Calculated properties

NaPb2NpTe4 in #10 was studied in r2SCAN+rVV10, where its effective mass of holes in a direction inclined at 11° to [10−1] equals 0.23 mₑ, its effective mass of holes in a direction inclined at 10° to [101] equals 2.5 mₑ and its hole effective mass along [010] equals 2.7 mₑ.